First-principles data

AuCu3-type ScGa$_{3}$
functional: r2SCAN
density of states within about 0.2 eV of the Fermi energy: 0.398 states/eV per atom

manganese nickel nitride (Mn$_{3}$NiN) (P4/mmm), uniaxial strain ∥ [110]: +0.5%
functional: PBEsol
density of states within about 0.2 eV of the Fermi energy: 0.938 states/eV per atom
spin polarisation in the vicinity of the Fermi level: 49.31 %
largest single-site spin moment (m$_{max}$): 2.734 μB
ΔE vs. the undeformed cell: 0.228 meV/atom

CrPtS4 (P2/m)
functional: rVV10
density of states within about 0.2 eV of the Fermi energy: 0.461 states/eV per atom
spin polarisation in the vicinity of the Fermi level: 41.74 %
largest single-site spin moment (m$_{max}$): 2.353 μB

NbWMoSi$_{6}$ (Fmm2)
functional: PBE
density of states within about 0.2 eV of the Fermi energy: 0.284 states/eV per atom

PtPdSi$_{2}$ (Pmc2$_{1}$), uniaxial strain ∥ [010]: -0.75%
functional: LAK
density of states within about 0.2 eV of the Fermi energy: 0.231 states/eV per atom

B$_{2}$NAs (P-6m2), at the lattice parameters of B$_{2}$NP
functional: PBE+rVV10L
density of states within about 0.2 eV of the Fermi energy: 0.002 states/eV per atom

AuBi$_{3}$ (P4/mmm), pressurized to 3 GPa
functional: PBE
density of states within about 0.2 eV of the Fermi energy: 0.451 states/eV per atom
mean carrier speed at the Fermi energy: 11.17 10⁵ m/s

TiMoN2 (P-6m2)
functional: RPBE
density of states within about 0.2 eV of the Fermi energy: 0.610 states/eV per atom
mean carrier speed at the Fermi energy: 2.427 10⁵ m/s